DFT results

crystal; functional; shortest adsorbate-to-substrate C–Ru bond distance [Å]; r_max(C–C), adsorbate-internal bonds [Å]
cyclo[C(C(C)(CH3))CCC(CH2)CHCH]* on Ru(0001); rev-vdW-DF2; 1.99; 1.50